formula; space group; functional; largest atomic spin magnetic moment [μB]
trigonal Ni1 O3 Zn2; P3̄m1, #164; TASK; 1.687